Simulation summary

the gas-phase dissociation NBr → N + Br was studied in ωB97M-V//ωB97X-D3(BJ) (remark: not checked against measurements), where its bond dissociation energy D_0 equals 2.11 eV.